Au6GeSr (#166) by v2-sregTM -> electronic density of states near the Fermi level (within about 0.2 eV) 0.328 states/eV per atom
Ti2GaN, (11-20) film, about 9 Å thick (on the ordered crystal's own axes), with Fe for the outermost Ti by HSE06 hybrid DFT -> electronic density of states near the Fermi level (within about 0.2 eV) 0.252 states/eV per atom, DOS spin polarization near E_F -5.47 %, maximum atom-resolved spin moment 2.737 μB
Nb2In5, (100) film, about 10 Å thick, with Zn for the outermost In by HSE06 hybrid DFT -> electronic density of states near the Fermi level (within about 0.2 eV) 0.679 states/eV per atom
AuLaYZn (#99) by r²SCAN+SOC -> electronic density of states near the Fermi level (within about 0.2 eV) 0.756 states/eV per atom, mean Fermi speed 3.435 10⁵ m/s
VSiSb (P4/nmm), (100) surface, 7.0 Å film by DFT (PBEsol) -> electronic density of states near the Fermi level (within about 0.2 eV) 0.753 states/eV per atom, DOS spin polarization near E_F 0.11 %, maximum atom-resolved spin moment 1.174 μB
titanium monosilicide(010) surface (#63), 18.6 Å thick by HSE06 hybrid DFT -> electronic density of states near the Fermi level (within about 0.2 eV) 0.462 states/eV per atom
MnNi5(100) surface (#65), 5.2 Å thick by DFT (PBEsol) -> electronic density of states near the Fermi level (within about 0.2 eV) 1.685 states/eV per atom, DOS spin polarization near E_F -37.14 %, maximum atom-resolved spin moment 3.699 μB
GeInN2Zr4(11-20) surface (#187), 6.5 Å thick by HISS -> electronic density of states near the Fermi level (within about 0.2 eV) 0.399 states/eV per atom
GeScTe(100) surface (#129), 9.6 Å thick by HSE06 hybrid DFT (remark: doubtful) -> electronic density of states near the Fermi level (within about 0.2 eV) 0.421 states/eV per atom
Pt2Au (I4/mmm), (110) surface, 9.9 Å film by r²SCAN+SOC -> electronic density of states near the Fermi level (within about 0.2 eV) 1.163 states/eV per atom
AsBiRh2(100) surface (#14), 7.6 Å thick by r2SCAN meta-GGA -> electronic density of states near the Fermi level (within about 0.2 eV) 0.641 states/eV per atom
Co2Ni(110) surface (#139), 6.9 Å thick by r2SCAN meta-GGA -> electronic density of states near the Fermi level (within about 0.2 eV) 0.918 states/eV per atom, DOS spin polarization near E_F -70.74 %, maximum atom-resolved spin moment 2.005 μB
NiPTa4(101) surface (#124), 3.8 Å thick by DFT-LDA -> electronic density of states near the Fermi level (within about 0.2 eV) 0.919 states/eV per atom
Al2Mg3Pd4(10-11) surface (#164), 10.3 Å thick by DFT (PBEsol) -> electronic density of states near the Fermi level (within about 0.2 eV) 0.396 states/eV per atom
CaLa2Mg5(100) surface (#139), 5.0 Å thick by HSE06 hybrid DFT (remark: doubtful: the cells may differ in a second way, such as a distortion that only some of them made, so their differences needn't come from the stated change) -> electronic density of states near the Fermi level (within about 0.2 eV) 0.624 states/eV per atom
Ge2HfZr (#26) by HISS -> electronic density of states near the Fermi level (within about 0.2 eV) 0.148 states/eV per atom
lithium ozonide(010) surface (#44), 12.4 Å thick by HISS -> electronic density of states near the Fermi level (within about 0.2 eV) 0.135 states/eV per atom
CaPRh(100) surface (#109), 8.2 Å thick by r2SCAN meta-GGA -> electronic density of states near the Fermi level (within about 0.2 eV) 0.482 states/eV per atom
europium(10-11) surface (#194), 11.6 Å thick by HSE06 hybrid DFT -> electronic density of states near the Fermi level (within about 0.2 eV) 1.055 states/eV per atom, DOS spin polarization near E_F 24.04 %, maximum atom-resolved spin moment 7.526 μB
FrRhF6 (R-3), (11-20) surface, 8.0 Å film by DFT (PBEsol) -> electronic density of states near the Fermi level (within about 0.2 eV) 0.975 states/eV per atom, DOS spin polarization near E_F -100 %, maximum atom-resolved spin moment 1.028 μB
Mg3Si2, film with its surfaces parallel to the (100) planes, thickness of about 8 Å, with substitution of the outermost Mg by Li by r2SCAN meta-GGA -> electronic density of states near the Fermi level (within about 0.2 eV) 0.302 states/eV per atom
AsCaHMn(100) surface (#129), 5.7 Å thick by HSE06 hybrid DFT -> electronic density of states near the Fermi level (within about 0.2 eV) 0.134 states/eV per atom, DOS spin polarization near E_F 48.89 %, maximum atom-resolved spin moment 3.764 μB
Ti6WAl5 (Cmmm), (010) surface, 18.5 Å film by r2SCAN meta-GGA -> electronic density of states near the Fermi level (within about 0.2 eV) 0.932 states/eV per atom
Ti2V4W3 (P-3m1), (10-10) surface, 11.3 Å film by r²SCAN+D3(BJ) -> electronic density of states near the Fermi level (within about 0.2 eV) 1.428 states/eV per atom
S6Sn2V (#148) by r2SCAN meta-GGA -> electronic density of states near the Fermi level (within about 0.2 eV) 0.361 states/eV per atom
NiV, film with its surfaces parallel to the (110) planes, approximately 9 Å thick, {100} in cubic notation, with platinum replacing the outermost nickel by TM -> electronic density of states near the Fermi level (within about 0.2 eV) 1.185 states/eV per atom
AsFe3(10-10) surface (#194), 8.7 Å thick by mBEEF -> electronic density of states near the Fermi level (within about 0.2 eV) 0.567 states/eV per atom, DOS spin polarization near E_F -10.99 %, maximum atom-resolved spin moment 2.743 μB
Sc6Au5Ag (Cmmm), (010) surface, 21.5 Å film by DFT (PBEsol) -> electronic density of states near the Fermi level (within about 0.2 eV) 0.855 states/eV per atom
CaRh2GaGe (P4/nmm) by vdW-DF -> electronic density of states near the Fermi level (within about 0.2 eV) 0.403 states/eV per atom
Fe3Ga, film with its surfaces parallel to the (10-10) planes, thickness of about 13 Å, with substitution of the outermost Fe by Ni by HSE06 hybrid DFT -> electronic density of states near the Fermi level (within about 0.2 eV) 0.324 states/eV per atom, DOS spin polarization near E_F -18.68 %, maximum atom-resolved spin moment 3.043 μB
C5Ta2Ti3(010) surface (#71), 8.7 Å thick by MS0 -> electronic density of states near the Fermi level (within about 0.2 eV) 0.218 states/eV per atom
Ga2LaZr2 (#139) by r2SCAN meta-GGA -> electronic density of states near the Fermi level (within about 0.2 eV) 1.187 states/eV per atom